Computed values

Q: What does DFT (PBE) give for YNbSi4 [Amm2]?
A: The ΔHf is -0.49 eV/atom.

Task: estimate the DFT (PBEsol) result for the (010) surface of Ta2O5 [Cmmm] (6.6 Å film) (remark: doubtful: it includes the strain energy of another functional's geometry).
Answer: specific surface energy 0.87 J/m2

Task: estimate the PBE+D3(BJ) result for a free-standing 2D crystal of InPN2 [P3m1] (thickness of 3 layers).
Answer: DOS near EF (about ±0.2 eV) 0.207 states/eV per atom

Q: What does PBE+D3(BJ) give for a germanium-on-arsenic substitution (Ge_As) in SbAsF6 [Pm] (site fraction 1/4)?
A: The cell length a is 4.523 Å, the b lattice parameter is 6.988 Å, the c-axis lattice parameter is 4.473 Å, the doped-site bond distance d_avg, averaged over the 3 nearest neighbours is 1.811 Å and the volume change per atom is -1.621 %.

Q: What does DFT (PBEsol) give for a zinc-on-gallium substitution (Zn_Ga) (next to 1 As and 3 Sb) in Ga2AlAs2Sb [P3m1] (Zn doping level: 12.5%)?
A: The calculated electronic gap between occupied and empty levels is 0.000 eV.

Q: What does HSE06@PBE give for SiO2 [Pna21]?
A: The calculated band gap Eg is 7.43 eV.
In experiments on SiO2 (phase not stated), the band gap is 9.0 eV (indirect).

Task: estimate the CHGNet 0.3.0 (machine-learned potential) result for Fe3Sn(110) [Fm-3m] (4.2-Å-thick slab).
Answer: specific surface energy 0.66 J/m2

Q: What does r²SCAN+D4 give for a free-standing 2D crystal of monoclinic InSe (thickness of 3 layers)?
A: The energy of cleavage is 0.35 J/m2.

Q: What does HSE06@PBE give for antifluorite Mg2Ge(111) (7.4-Å-thick slab)?
A: The calculated band gap Eg is 1.15 eV.
When bulk Mg2Ge (Fm-3m) is measured, the band gap is 0.57 eV.

Task: estimate the DFT (PBEsol) result for the (100) surface of PbRuO4 [P-421m] (4.7 Å film).
Answer: specific surface energy 0.51 J/m2

Task: estimate the DFT (r2SCAN) result for the (11-20) surface of O3-type NaCrS2 [R-3m] (3.5 Å film) (remark: doubtful).
Answer: work function φ 4.08 eV

Q: What does DFT (PBEsol) give for YSc3Cu4 [Im-3m]?
A: The DOS near EF (about ±0.4 eV) is 0.775 states/eV per atom, the arithmetic mean of the Voigt and Reuss shear moduli is 41.12 GPa, the Young's modulus (Voigt–Reuss–Hill average) is 107.3 GPa, the highest zone-center phonon frequency of the computed cell is 212.3 cm⁻¹, the YCu–ScCu mixing energy (Pm-3m endmembers as reference) is 23.39 meV per atom and the Poisson's ratio (Hill) is 0.305.